CrTh3N6 (Cmc21) by r2SCAN shifted to the HSE06 gap → computed excess of the optical onset over the energy gap 0.14 eV, threshold energy for direct absorption of 10 per micrometer 2.89 eV, direct optical absorption coefficient α at λ = 589 nm 0.00 per μm, ideal solar cell efficiency for a 0.5 μm thick absorber with direct absorption only 8.2 %
Ti3Sn2VP6O24 (R3, #146) by r2SCAN+U shifted to the HSE06 gap → computed excess of the optical onset over the energy gap 0.02 eV, threshold energy for direct absorption of 10 per micrometer 1.65 eV, direct optical absorption coefficient α at λ = 589 nm 0.00 per μm, ideal solar cell efficiency for a 0.5 μm thick absorber with direct absorption only 9.0 %
Sn2SrGeBr8 (P2/m, #10) by r2SCAN+rVV10 shifted to the HSE06 gap → computed excess of the optical onset over the energy gap 0.48 eV, threshold energy for direct absorption of 10 per micrometer 3.03 eV, direct optical absorption coefficient α at λ = 589 nm 0.00 per μm, ideal solar cell efficiency for a 0.5 μm thick absorber with direct absorption only 4.2 %
scheelite CrHoO4 by r2SCAN+U shifted to the HSE06 gap (remark: 4f levels left out) → computed excess of the optical onset over the energy gap 0.46 eV, threshold energy for direct absorption of 10 per micrometer 2.67 eV, direct optical absorption coefficient α at λ = 589 nm 0.00 per μm, ideal solar cell efficiency for a 0.5 μm thick absorber with direct absorption only 5.8 %
cesium thallium mercury sulfide CsTlHgS2 (P2/c, #13) by r2SCAN+rVV10 shifted to the HSE06 gap → computed excess of the optical onset over the energy gap 0.38 eV, threshold energy for direct absorption of 10 per micrometer 2.97 eV, direct optical absorption coefficient α at λ = 589 nm 0.22 per μm, ideal solar cell efficiency for a 0.5 μm thick absorber with direct absorption only 14.1 %
defect chalcopyrite In2HgTe4 by r2SCAN shifted to the HSE06 gap+SOC → computed excess of the optical onset over the energy gap 0.17 eV, threshold energy for direct absorption of 10 per micrometer 2.12 eV, direct optical absorption coefficient α at λ = 589 nm 8.8 per μm, ideal solar cell efficiency for a 0.5 μm thick absorber with direct absorption only 27.7 %
rubidium tantalum telluride Rb2TaTe3 (P-1, #2) by r2SCAN+rVV10 shifted to the HSE06 gap → computed excess of the optical onset over the energy gap 0.05 eV, threshold energy for direct absorption of 10 per micrometer 2.59 eV, direct optical absorption coefficient α at λ = 589 nm 2.8 per μm, ideal solar cell efficiency for a 0.5 μm thick absorber with direct absorption only 24.0 %
silver tin chloride Ag3SnCl7 (Cm, #8) by r2SCAN+rVV10 shifted to the HSE06 gap → computed excess of the optical onset over the energy gap 0.17 eV, threshold energy for direct absorption of 10 per micrometer 3.40 eV, direct optical absorption coefficient α at λ = 589 nm 0.00 per μm, ideal solar cell efficiency for a 0.5 μm thick absorber with direct absorption only 10.7 %
chromium tin selenide CrSnSe3 (R-3, #148) by r2SCAN+rVV10 shifted to the HSE06 gap → computed excess of the optical onset over the energy gap 0.55 eV, threshold energy for direct absorption of 10 per micrometer 1.78 eV, direct optical absorption coefficient α at λ = 589 nm 21 per μm, ideal solar cell efficiency for a 0.5 μm thick absorber with direct absorption only 16.8 %
silver osmium chloride AgOsCl6 (P4_2/m, #84) by r2SCAN shifted to the HSE06 gap → computed excess of the optical onset over the energy gap 0.07 eV, threshold energy for direct absorption of 10 per micrometer 1.89 eV, direct optical absorption coefficient α at λ = 589 nm 20 per μm, ideal solar cell efficiency for a 0.5 μm thick absorber with direct absorption only 27.2 %
Ag3Br2Cl (P3m1, #156) by r2SCAN+rVV10 shifted to the HSE06 gap → computed excess of the optical onset over the energy gap 0.03 eV, threshold energy for direct absorption of 10 per micrometer 4.51 eV, direct optical absorption coefficient α at λ = 589 nm 0.00 per μm, ideal solar cell efficiency for a 0.5 μm thick absorber with direct absorption only 13.4 %
C36H42O2 (P-1, #2) by r2SCAN+rVV10 shifted to the HSE06 gap → computed excess of the optical onset over the energy gap 0.04 eV, threshold energy for direct absorption of 10 per micrometer 2.67 eV, direct optical absorption coefficient α at λ = 589 nm 0.00 per μm, ideal solar cell efficiency for a 0.5 μm thick absorber with direct absorption only 5.9 %